Calculated properties

crystal, space group, theory, remark, highest zone-center phonon [cm⁻¹]
Al3P2As, "P3m1, No. 156", DFT (LDA), without LO-TO splitting, 442